DFT results

## VS2 (space group I-42d)
TPSS results
remark: doubtful: it includes the strain energy of another functional's geometry
formation energy: -0.56 eV/atom

## AlFe2 (space group Fd-3m)
SCAN results
calculated band gap: 0.00 eV

## GeGaSbTe4, sheet, two layers, parallel, Te over Te
rVV10 results
calculated band gap: 0.00 eV

## Ga3AlN2SbP (space group Cm), 1 + 1 superlattice
MACE-MPA-0 (machine-learned potential) results
shear modulus (Hill average): 23.06 GPa
Young's modulus (Hill average): 59.39 GPa
highest zone-centre vibration of the computed cell: 690.9 cm⁻¹
Poisson's ratio (Hill average): 0.288
longitudinal speed of sound in a polycrystal: 4.056 km/s
transverse speed of sound in a polycrystal: 2.213 km/s

## NbMoNi6 (space group P21/m), 2 + 2 superlattice
PET-OMat-S (machine-learned potential) results
volume: 12.1 Å³/atom

## CeYCu2Zn2P4 (space group Pc), 2 + 2 superlattice
PET-OMat-S (machine-learned potential) results
bulk modulus: 84 GPa

## NbW3 (space group R-3m)
DFT-LDA results
volume: 15.8 Å³/atom

## Fe2CuPtNi4 (space group P2/m), 1 + 1 superlattice
LAK results
net magnetic moment: 1.19 μB/atom

## TiZrN2 (space group P-6m2)
MACE-MPA-0 (machine-learned potential) results
formation energy: -1.65 eV/atom

## LaScTaNbO8 (space group Cm), 1 + 1 superlattice
r2SCAN+D3(BJ)-ATM results
calculated band gap: 3.47 eV

## La2CF (space group R-3m)
PET-MAD-S 1.6 (machine-learned potential) results
bulk modulus: 70 GPa

## ordered WSi0.5Ge0.5 (space group Pmm2)
DFT (PBEsol) results
density of states within about 0.4 eV of the Fermi level: 0.363 states/eV per atom

## In2AlGaP2As2 (space group P1), 2 + 2 superlattice
DFT-LDA results
mean electron effective mass: 0.07 m_e

## SrSeS (space group Cmmm), 1 + 1 superlattice
optB88-vdW results
remark: doubtful
hole mass (harmonic mean over directions): 0.771 m_e

## Ga3PAsSb (space group Imm2)
DFT (PBEsol) results
remark: doubtful: the gap is so narrow that the bands may be inverted
mean electron effective mass: 0.03 m_e

## ordered In0.5Ga0.5S, isolated sheet, two layers, turned 180°, S over a hollow
rev-vdW-DF2 results
remark: doubtful
electron affinity: 5.20 eV